First-principles data

Calculations on ScInGaN3 (P3m1, #156) (ε_biax = +2.25% in the (0001) plane) with PET-MAD-S 1.6+D3(BJ) (machine-learned potential) yield an energy relative to the unstrained cell of 16.53 meV/atom and a mean in-plane stress, positive in tension of 10.34 GPa.